Calculations on a neutral H interstitial in antiperovskite Rb3AuO in Pm-3m (40-atom cell) with r²SCAN+D3(BJ) (remark: doubtful) yield a net spin moment of the cell of 1 μB.